Simulation summary

rutile TiO$_{2}$ (P4$_{2}$/mnm, no. 136), defect pair of an Al dopant on a Ti site and a Mg dopant on a Ti site, charge 0, spin 1/2, about C1 symmetry, nucleus: Mg with 6 O at 1.99 to 2.29 Å, part of the defect, 2.98 Å from the atom with the most spin | DD-PBE0 on HSE06 geometries (remark: a lower, rearranged state exists; the isotropic part lacks core polarization) | A$_{iso}$(²⁵Mg): 0.10 MHz | b(²⁵Mg) = (A∥ − a)/2: -0.43 MHz
amorphous In-Ga oxide (In:Ga = 1:2), O atom (bonded to 2 Ga; 2.26 Å from the defect) at interstitial H (charge -1; as a hydroxyl; nearest metals Ga at 2.4 Å, Ga at 2.5 Å, Ga at 2.8 Å, In at 2.9 Å and In at 3.2 Å) | r²SCAN (remark: such values missed their lab check; a learned potential made the glass; metals trap two of the electrons, and in HSE06 such forms are almost never as stable as charge +1; includes a lasting rearrangement of the glass) | C_Q(¹⁷O): -5.14 MHz | asymmetry parameter of the nuclear quadrupole interaction: 0.66
loss of one O atom from adsorbed HCOOH to the Mo(110) surface, leaving CHOH* and O*, at a CH$_{2}$CHCH$_{2}$ precoverage of 2.7 per nm², slab cell with a surface area of 1.12 nm² | harmonic transition-state theory on r2SCAN+rVV10//rev-vdW-DF2 (remark: the same calculation in rev-vdW-DF2 missed its lab check on clean surfaces' barriers; any barrier to entering the layer is left out) | log10 of the reactive uptake coefficient at 300 °C, excluding site blocking by the layer: 0.0
reaction Al(N(CH3)2)I* → Al(N(CH3)2)* + I* on Al/Cu-terminated η2-CuAl(001) (axes b < c < a) | RPBE//rev-vdW-DF2 | forward activation barrier from the adsorbed reactant: 0.49 eV
a free-standing (111) film of 6 cation layers cut from monoclinic (P21/c) ZrO2, bare, doped with 2 Gd for Zr and 1 O vacancy per 49 Å² cell, dopants in the second cation layer | one-shot HSE06 on r2SCAN+rVV10 orbitals and geometries (remark: not checked against measurements) | ΔE$_{sol}$ (host + bixbyite Gd$_{2}$O$_{3}$ → doped host + monoclinic ZrO$_{2}$): 0.035 eV per Gd
clean TiN(100) surface after addition of 1.4 H/nm², recoil ejection of TiH from the surface, TiH launched as a whole with 8.95 eV along the outward normal, its Ti having 5 bonds to surface N and lying 1.75 Å below the outermost atom, 0.71 nm² surface cell, T = 0 K, single trajectory | r2SCAN molecular dynamics | outward z-displacement of TiH at time 8.8 fs: 0.510 Å | outward z-displacement of TiH at time 19.3 fs: 1.07 Å | outward z-displacement of TiH at time 29.8 fs: 1.53 Å | outward z-displacement of TiH at time 43.3 fs: 2.00 Å | outward z-displacement of TiH at time 62.8 fs: 2.51 Å | outward z-displacement of TiH at time 88.3 fs: 3.02 Å
single Fe atom on freestanding 1T-SnS$_{2}$ monolayer with two S vacancies at nearest sites on opposite faces | HSE06+rVV10 on r2SCAN+rVV10 geometries (remark: not checked against measurements; assumes that the spin changes freely; a lower state that displaces an atom of the sheet isn't counted) | energy barrier for passing through the monolayer from its lowest-energy site: 1.04 eV
Rh(cyclo[CCHCHCHCH]) adsorbed on Al/Rh-terminated RhAl(110) precovered with 4.9 AlCl per nm², slab cell with a surface area of 1.01 nm² | optB88-vdW//rev-vdW-DF2 (remark: the same calculation in rev-vdW-DF2 missed its lab check on clean surfaces; an adsorbed state may be short-lived) | reaction energy of formation from solid rhodium, gaseous CH$_{4}$ and gaseous H$_{2}$: 4.91 eV | ΔE$_{ads}$ relative to the clean surface (positive = weaker adsorption): -1.37 eV